First-principles data

Compound; Case; Method; Remark; Joint adsorption energy of both molecules before reaction, negative if bound [eV]; Reaction energy with reactants and products at infinite separation [eV]; Reaction energy from separated reactants to separated products at the most favorable site found [eV]
α-cristobalite SiO2(101) with 4.9 single silanols per nm²; reaction O-H* + SiMe3(NHSiMe3) + MeNH2 → O-SiMe3* + SiMe3(NH2) + MeNH2 (first ligand exchange), 1.63 nm² cell; r²SCAN+rVV10; not checked against measurements; -1.77; -0.73; -0.83